Computed values

At the r2SCAN level, Hf5ZnIn4 (P4/mmm, no. 123) shows a g(E_F) of 0.58 per eV per atom.

At the r2SCAN level, Sr6In2N (Fm-3m, no. 225) shows a g(E_F) of 0.56 per eV per atom.

At the r2SCAN level, ErNiBC (P4/nmm) shows a g(E_F) of 0.16 per eV per atom.

At the r2SCAN level, CoPt2Zn (Pmmm, no. 47) shows a g(E_F) of 0.36 per eV per atom.

According to r2SCAN, YAu2ZnGa2 (P-3m1, no. 164) has a g(E_F) of 0.43 per eV per atom.

At the r2SCAN level, NbFeGe (Amm2, no. 38) shows a g(E_F) of 0.52 per eV per atom.

According to r2SCAN, CuSnAs2 (I-42d, no. 122) has a g(E_F) of 0.57 per eV per atom.

At the r2SCAN level, CaPtIn (Pnma) shows a g(E_F) of 0.42 per eV per atom.

At the r2SCAN level, Ti4Cr2C3As3 (C2/c, no. 15) shows a g(E_F) of 0.51 per eV per atom.

At the r2SCAN level, FeRh3Ir4 (C2/m) shows a g(E_F) of 0.98 per eV per atom.

At the r2SCAN level, Sr4PtAg (C2/c, no. 15) shows a g(E_F) of 0.61 per eV per atom.

According to r2SCAN, AlTa4Se8 (F-43m, no. 216) has a g(E_F) of 0.55 per eV per atom.

According to r2SCAN, Sc2RuP (Amm2) has a g(E_F) of 0.55 per eV per atom.

At the r2SCAN level, CaPtZn2 (Cmcm, no. 63) shows a g(E_F) of 0.50 per eV per atom.

According to r²SCAN+rVV10, AgInS2 (P3m1) has a g(E_F) of 0.14 per eV per atom.

According to r2SCAN, Mg3TiIr4 (P4/mmm) has a g(E_F) of 0.34 per eV per atom.

At the r2SCAN level, HoIrSi3 (I4mm) shows a g(E_F) of 0.24 per eV per atom.

At the r2SCAN level, MoPt9In2 (P4/mmm, no. 123) shows a g(E_F) of 0.44 per eV per atom.

At the r2SCAN level, SrCaCu4Ge2 (P-6m2, no. 187) shows a g(E_F) of 0.30 per eV per atom.

At the r2SCAN level, La2GaSi3 (Imm2, no. 44) shows a g(E_F) of 0.36 per eV per atom.

According to r2SCAN, Ca4Pt (I41/amd, no. 141) has a g(E_F) of 0.59 per eV per atom.

At the r2SCAN level, Nb8Ga (Fmmm, no. 69) shows a g(E_F) of 0.87 per eV per atom.

At the r²SCAN+rVV10 level, Mn2Se3S (P-3m1, no. 164) shows a g(E_F) of 0.24 per eV per atom.

According to r2SCAN, DyReB4 (Pbam) has a g(E_F) of 0.25 per eV per atom.

According to r2SCAN, CaYIrAg (P4mm, no. 99) has a g(E_F) of 0.55 per eV per atom.

According to r2SCAN, TiV2W2 (P21/m, no. 11) has a g(E_F) of 1.05 per eV per atom.

According to r²SCAN+rVV10, InSn2Bi (Fm-3m, no. 225) has a g(E_F) of 0.71 per eV per atom.

According to r2SCAN, Pd8Al2Ge (C2/m, no. 12) has a g(E_F) of 0.40 per eV per atom.

At the r2SCAN level, YbPdSb (F-43m) shows a g(E_F) of 2.14 per eV per atom.

According to r2SCAN, Ca2LaZn2 (P4/mbm) has a g(E_F) of 0.68 per eV per atom.

At the r2SCAN level, Al2C (P-3m1) shows a g(E_F) of 0.14 per eV per atom.

At the r2SCAN level, Pd6AuAs (C2/m) shows a g(E_F) of 0.53 per eV per atom.